Simulation summary

Cs2CdS2O6 [#166], at 1.5 gigapascals | HSE06@PBE | calculated band gap: 5.04 eV
Pb8S7Se [#10], (001) plane strained biaxially by -0.75% | MACE-MPA-0 (machine-learned potential) | energy relative to the unstrained cell: 0.646 meV/atom | mean in-plane stress, positive in tension: -0.501 GPa
NbB2 [P6/mmm], at 16 GPa | DFT-r2SCAN | lattice constant a: 3.056 Å | lattice constant c: 3.259 Å | density: 7.216 g/cm³ | mean distance to the nearest neighbour: 1.977 Å | mean distance from the Nb site to its 12 nearest neighbours: 2.402 Å; vs experimental value: NbB2 (hexagonal, P6/mmm) at ambient pressure: a = 3.086 Å, density 6.98 g/cm³
PbSrZr2O6 [#99] | DFT-PBE | volume: 14.8 Å³ per atom